DFT results

| Formula | Symmetry | Theory | Bulk modulus K [GPa] |
|---|---|---|---|
| ScO2 | C2/m | r2SCAN | 191 |
| Sn2PdRhLa | P4/nmm | r2SCAN | 109 |
| Nb3C2 | R-3c | r2SCAN | 267 |
| CaSbF5 | P21/c | r2SCAN | 30 |
| GaPd5Y2 | I4mm | r2SCAN | 103 |
| AuRhSr2 | P2_1/m | r2SCAN | 43 |
| Ni2Y2O7 | Fd-3m | r²SCAN+U | 207 |
| YZr3Rh4 | R-3m | r2SCAN | 119 |
| Nb3ICl7 | P3m1 | r²SCAN+rVV10 | 24 |
| Au2PtFe | P4mm | r2SCAN | 174 |
| Ru2Zr3Mg | P4/mmm | r2SCAN | 125 |
| Cu5Pt6As | Immm | r2SCAN | 207 |
| ordered Ba0.5Sr0.5F2 | I4_1/amd | r2SCAN | 67 |
| Rh2Y6C | P2_1/c | r2SCAN | 65 |
| Al10Pd2La | Fmmm | r2SCAN | 100 |
| AlB2-type CaGa2 | P6/mmm | r2SCAN | 50 |
| Sc6AsTe3Se2 | C2/m | r2SCAN | 76 |
| Cu2PtSc3 | P-3m1 | r2SCAN | 113 |
| Sr2MgSnS5 | Cmc21 | r2SCAN | 44 |
| Ag10Si4O13 | P-1 | r2SCAN | 73 |
| TaAgTeO6 | P-31c | r2SCAN | 81 |
| PtZrHf | P4/mmm | r2SCAN | 153 |
| PdIrBa2N | P4/mmm | r²SCAN+rVV10 | 74 |
| Ca3Ni4Si4N3 | I4/mmm | r2SCAN | 132 |